First-principles data

amorphous indium gallium oxide with an atomic In:Ga ratio of 3:1, In atom (neighbours O at 2.05, 2.08, 2.12, 2.17 and 2.18 Å; nearest metal In at 3.25 Å; 2.64 Å from the defect) at an O vacancy (charge +2; the missing O was bonded to 4 In; nearest metals In at 2.5 Å, In at 2.6 Å, In at 2.7 Å, In at 2.8 Å and Ga at 2.9 Å) by r²SCAN (remark: not checked against measurements; a learned potential made the glass; without the cell's charged background, about 0.2 eV higher per unit of positive charge; with the core hole its sign may differ) -> initial-state In 1s binding-energy shift (relative to its element's mean in the defect-free film) 0.11 eV, initial-state In 1s binding-energy shift (relative to the same atom without the defect) 0.46 eV
As dangling bond (backed by one Al, one Ga and one In) with added NH2 near the interface of Al2O3 on As-terminated In0.5Ga0.5As(001), 0.8 Å into the In0.5Ga0.5As from interface 2, the lower As-terminated (001) face of In0.5Ga0.5As against Al2O3 by HSE (remark: one site in one model; shallow levels aren't counted; a lower structure may be missing; the passivant also bonds to other atoms) -> stable charge across the gap of In0.5Ga0.5As 0.00 e
adsorbate-free Cu(100), surface Cu atom (bonded to 8 Cu, and to F of the adsorbate; 0.1 Å above the adsorbate-free surface's top heavy atom; one of 4 alike) beside reacted XeF2 (split into Xe (on Cu) and 2 × F (on Cu)), coverage 0.99 per nm² by r2SCAN+rVV10 (remark: other products may be lower) -> shortest bond length Cu-Cu 2.47 Å, longest bond length Cu-Cu 2.67 Å, bond length Cu-F (to the adsorbate) 1.95 Å
shorted capacitor of tetragonal (P42/nmc) ZrO2 (100) between RuAl(110) electrodes, 8 cation planes thick, clamped to the polar phase's lattice, pseudocubic indices, fourfold axis in the plane along the polar phase's long axis, CsCl-type RuAl strained to fit the film, abrupt single-domain model by PBEsol with a finer k-mesh on r2SCAN+rVV10 geometries (remark: not checked against measurements) -> energy relative to the same capacitor with a polar film 28 meV per formula unit
a-La₂Si₂O₇, reaction La-O + H2 → La-H + H-O of one molecule with one La-O bond, at one 2.53 Å bond picked as typical, with the attacked La bonded to 8 O, and the leaving O to 4 La at angles of 93°, 103° and 111° to the bond by r2SCAN+rVV10 (remark: not checked against measurements; a learned potential made the glass; other bonds change too; the search is unsure in glasses with a metal; counted from a lower form of the glass) -> energy of the molecule beside the bond before it reacts (relative to the free gas and the empty glass) 0.50 eV
clean (1̄11)-oriented slab of monoclinic HfO₂, ligand transfer O* + SiF4 → O-SiF3* + F*, which hands F to a top Hf atom (originally bonded to 6 O), 1.31 nm² cell by r2SCAN+rVV10 -> length of the new F-Hf bond in the product 1.93 Å, length of the new Si-O bond in the product 1.59 Å
Bi₃SbTe₆ (space group #166), Mn at an interstitial site (Mnᵢ), an ordered alloy by r2SCAN+rVV10 -> Bader charge of the Mn atom (defect charge +2) 0.99 e
additional He atom in a-WN, in one cell, at the highest saddle of the easiest endless path, with nearby atoms W 1.76, N 1.79, N 2.05 Å away by r²SCAN (remark: a learned potential made the glass) -> Bader charge of He -0.08 e, rough partial volume of He 4.1 Å³, largest displacement of a host atom (one of N) 0.25 Å
interstitial B at the Σ3 (112)[1-10] symmetric tilt grain boundary in L12 Al3Sc, 1.22 solute atoms per nm² by LAK + Landauer transport (remark: the same calculation in r2SCAN missed its lab check on pure metals' clean boundaries; may not be converged) -> specific resistance added to the clean boundary's 0.16 fΩ m², specific resistance 1.93 fΩ m², mean electron reflection probability 52.0 %, Landauer conductance per area 0.2693 ×10¹⁵ S/m²
C₂H₅ on Rh(111) in the presence of preadsorbed Cp (1.9 × 10¹⁴ cm⁻²), 1.57 nm² cell by rev-vdW-DF2 -> shortest bond from adsorbate C to surface Rh 2.09 Å, longest C-H bond length within the adsorbate 1.11 Å, C-C bond length within the adsorbate 1.52 Å
amorphous Ga-Zn oxide (Ga:Zn = 1:1), Ga atom (bonded to 5 O at 1.88 to 2.02 Å), defect-free, quenched sample 3 by r²SCAN (remark: such values missed their lab check; a learned potential made the glass) -> quadrupole coupling C_Q of ⁷¹Ga -23.5 MHz, field-gradient asymmetry η 0.66
anatase (TiO₂), complex formed by a N atom occupying an O lattice site and a N atom occupying an O lattice site (N_{O}–N_{O}), charge +1, spin 1/2, about Cs symmetry, nucleus: Ti with 4 O at 1.84 to 1.93 Å and 2 N at 1.90 to 2.23 Å, 2.23 Å from the atom with the most spin by HSE (remark: hardly checked against measurements for such a metal; this charge is never the stable one; much of the isotropic part may be the PAW potential's error; the orbital term is left out, and may be large) -> isotropic ⁴⁷Ti hyperfine coupling a 2.77 MHz